{"formula": "InGaZnO4 (amorphous, quench rate = 270 K/ps)", "case": "Zn atom (bonded to 4 O; 3.23 Å from the defect) at an O vacancy (charge +2; the missing O was bonded to 1 In, 1 Ga and 2 Zn; nearest metals In at 2.4 Å, Zn at 2.4 Å, Ga at 2.6 Å, Zn at 3.0 Å and Zn at 3.2 Å)", "xc": "DFT (r2SCAN)", "remark": "such values missed their lab check; a learned potential made the glass", "zinc-67 quadrupolar coupling C_Q [MHz]": -20.3, "quadrupole asymmetry parameter η": 0.38}